DFT results

| Crystal | Symmetry | System | Method | Result |
|---|---|---|---|---|
| Mg4CdO5 | I-4m2 | +6.75% shear strain between [001] and [100] | DFT-r2SCAN | lowest Γ-point phonon frequency excluding acoustic modes (imaginary reported as negative) 80.08 cm^-1; ε∞ (isotropic average) 3.265; orientationally averaged refractive index in the long-wavelength limit 1.807 |
| TiTa2ZrSi2 | Cm | - | MACE-MPA-0 (machine-learned potential) | lowest Γ-point phonon frequency excluding acoustic modes (imaginary reported as negative) 76.25 cm^-1 |
| Ba4PBiO | I4mm | +2.25% shear strain between [100] and [001] | DFT-r2SCAN | lowest Γ-point phonon frequency excluding acoustic modes (imaginary reported as negative) 31.74 cm^-1 |
| LaH2Br | R-3m | at 3 GPa | r²SCAN+D3(BJ) | lowest Γ-point phonon frequency excluding acoustic modes (imaginary reported as negative) 48.46 cm^-1 |